First-principles data

LaAsTe$_{3}$ in P2$_{1}$/m, no. 11 by DFT-PBE => a-axis lattice constant 6.036 angstrom, unit cell dimension b 7.299 angstrom, lattice parameter c 7.284 angstrom, calculated density 6.348 g/cc, ⟨d$_{NN}$⟩ 2.769 angstrom, cell angle beta (conventional cell) 103.4 degrees